First-principles data

Within hybrid DFT (HSE06), a hydrogen–iron defect pair (Hᵢ–Fe_Ga) in monoclinic Ga₂O₃ (charge 0, spin 2, on the Ga site with 6 O at a mean 2.00 Å, about C1 symmetry, nucleus: O with 3 Ga at 1.85 to 2.08 Å and 1 Fe at 2.07 Å, 2.07 Å from the atom with the most spin) is found to have a ¹⁷O isotropic hyperfine coupling constant of -9.43 MHz, a ¹⁷O dipolar hyperfine coupling T (A∥ = a_iso + 2T) of -1.76 MHz, a ¹⁷O C_Q of -3.18 MHz, an EFG asymmetry parameter η of 0.84, a spin-up minus spin-down electron count in the atom's Voronoi cell of 0.052 electrons and a net s-electron spin within the atom's projector augmented-wave sphere of 0.004 electrons.
Within r2SCAN on HSE06 geometries, In on Hf's site in HfO2 (space group Pca21) (charge 0, spin 1/2, about C1 symmetry, nucleus: O with 2 Hf at 2.04 to 2.14 Å, 1 O at 2.32 Å and 1 In at 2.47 Å, with the most spin) (remark: a lower, rearranged state exists; the electron may be partly the host's own; in a test radical the isotropic part was over 25% off the all-electron value) is found to have a ¹⁷O isotropic hyperfine coupling constant of -67.1 MHz and a ¹⁷O dipolar hyperfine coupling T (A∥ = a_iso + 2T) of -77.2 MHz.
Within hybrid DFT (HSE06), a gallium–carbon defect pair (GaZr–CO) in monoclinic ZrO₂ (charge 0, spin 1/2, on the O site with 3 Zr at a mean 2.09 Å, about C1 symmetry, nucleus: O with 1 C at 1.43 Å and 3 Zr at 2.17 to 2.30 Å, 1.43 Å from the atom with the most spin) (remark: this charge is never the stable one) is found to have a ¹⁷O isotropic hyperfine coupling constant of -9.83 MHz, a ¹⁷O dipolar hyperfine coupling T (A∥ = a_iso + 2T) of -15.0 MHz, a ¹⁷O C_Q of -6.42 MHz, an EFG asymmetry parameter η of 0.50, a spin-up minus spin-down electron count in the atom's Voronoi cell of 0.092 electrons and a net s-electron spin within the atom's projector augmented-wave sphere of 0.001 electrons.
Within r2SCAN on HSE06 geometries, a silicon–fluorine defect pair (SiHf–FO) in zircon-type HfSiO₄ (charge 0, spin 1/2, about C1 symmetry, nucleus: O with 2 Si at 1.66 to 1.70 Å and 1 Hf at 2.30 Å, 1.7 Å from the atom with the most spin) (remark: in a test radical the isotropic part was over 25% off the all-electron value) is found to have a ¹⁷O isotropic hyperfine coupling constant of -55.8 MHz and a ¹⁷O dipolar hyperfine coupling T (A∥ = a_iso + 2T) of -7.13 MHz.
Within hybrid DFT (HSE06), a tungsten–magnesium defect pair (WHf–MgHf) in HfZrO₄ (space group Pc, No. 7) (polar orthorhombic phase, Hf and Zr in alternate (001) planes, charge -1, spin 1/2, about C1 symmetry, nucleus: O with 2 Zr at 2.13 to 2.22 Å, 1 W at 2.15 Å and 1 Mg at 2.16 Å, 2.15 Å from the atom with the most spin) is found to have a ¹⁷O isotropic hyperfine coupling constant of -0.85 MHz, a ¹⁷O dipolar hyperfine coupling T (A∥ = a_iso + 2T) of -4.39 MHz, a spin-up minus spin-down electron count in the atom's Voronoi cell of 0.031 electrons and a PAW-sphere p spin population of the atom of 0.012 electrons.
Within r2SCAN on HSE06 geometries, C on O's site next to Ga on Al's site in alpha-Al2O3 (space group R-3c) (charge +1, spin 1/2, about C1 symmetry, nucleus: O with 4 Al at 1.83 to 1.99 Å, 2.74 Å from the atom with the most spin) (remark: this charge is never the stable one; in a test radical the isotropic part was over 25% off the all-electron value) is found to have a ¹⁷O isotropic hyperfine coupling constant of -10.2 MHz and a ¹⁷O dipolar hyperfine coupling T (A∥ = a_iso + 2T) of -4.38 MHz.
Within DD-PBE0 on HSE06 geometries, ruthenium on the titanium site (RuTi) in rutile TiO₂ (space group P4₂/mnm, No. 136) (charge +3, spin 1/2, about Cs symmetry, nucleus: O with 3 Ti at 1.93 to 2.03 Å, 3.56 Å from the atom with the most spin, mean of 2 alike) is found to have a ¹⁷O isotropic hyperfine coupling constant of -1.21 MHz, a ¹⁷O dipolar hyperfine coupling T (A∥ = a_iso + 2T) of -1.97 MHz, a ¹⁷O C_Q of -1.39 MHz and a spin-up minus spin-down electron count in the atom's Voronoi cell of 0.010 electrons.
Within hybrid DFT (HSE06), a titanium–sodium defect pair (TiMg–NaMg) in B1 MgO (charge 0, spin 1/2, about Cs symmetry, nucleus: O with 1 Ti at 1.98 Å, 4 Mg at 2.04 to 2.22 Å and 1 Na at 2.24 Å, 1.98 Å from the atom with the most spin) is found to have a ¹⁷O isotropic hyperfine coupling constant of 2.72 MHz, a ¹⁷O dipolar hyperfine coupling T (A∥ = a_iso + 2T) of 0.51 MHz, a ¹⁷O C_Q of 1.19 MHz, an EFG asymmetry parameter η of 0.09, a spin-up minus spin-down electron count in the atom's Voronoi cell of -0.005 electrons and a PAW-sphere p spin population of the atom of -0.010 electrons.
Within PBEsol on HSE06 geometries, F on O's site next to F on O's site in α-quartz GeO2 (space group P3121) (charge +1, spin 1/2, about C1 symmetry, nucleus: O with 3 Ge at 1.82 to 2.08 Å, 2.08 Å from the atom with the most spin) (remark: this charge is never the stable one) is found to have a ¹⁷O isotropic hyperfine coupling constant of -112 MHz, a ¹⁷O dipolar hyperfine coupling T (A∥ = a_iso + 2T) of -12.2 MHz, a ¹⁷O C_Q of 7.34 MHz and a spin-up minus spin-down electron count in the atom's Voronoi cell of 0.090 electrons.